DFT results

Within r2SCAN with semicore states, an In atom (bonded to 5 O at 2.14 to 2.29 Å) in In-Zn-O in the amorphous phase (In:Zn at. ratio 5:1) (quenched, defect-free, sample ID 4) (remark: such values missed their lab check, which had only other elements; a learned potential made the glass) is found to have a QCC C_Q for In-115 of 155 MHz.